Crystal	Symmetry	Case	Functional	Remark	Result
InTa(PO₄)₂(SO₄)	Cc, no. 9	Ti replacing Ta	r2SCAN with HSE06 band edges	further charges may be stable	emission FWHM at 300 K for electron capture in charge state 0 0.79 eV
thortveitite (Sc2Si2O7)	C2/m	Sc on Si's site	r2SCAN with HSE06 band edges	-	emission FWHM at 300 K for electron capture in charge state 0 0.66 eV
Ca5Ge3O11	P-1	interstitial Ge	r2SCAN with HSE06 band edges	further charges may be stable	emission FWHM at 300 K for electron capture in charge state +4 0.75 eV
Cd₃Se₂S	Cc, no. 9	vanadium replacing Cd, 4a site at (0, 0.08, 0)	r2SCAN+rVV10 with HSE06 band edges	-	emission FWHM at 300 K for hole capture in charge state 0 0.30 eV